PET-OMat-S (machine-learned potential) predicts that orthorhombic Fe2ScCP (Cmcm) has a K_0 of 207 GPa.
MS-B86bl gives neutral Rh on the Sc site (site 1 of 2) in tetragonal GaZnRh4Sc2 (P4/mmm) (32-atom supercell, elemental reference states) (remark: doubtful: it includes the strain energy of another functional's geometry) an energy of formation of 2.6 eV.